Compound; Space group; Theory; Electron band mass [m_0]
BaBr₃I₃Pb₂; P6̄; DFT-PBEsol; 0.68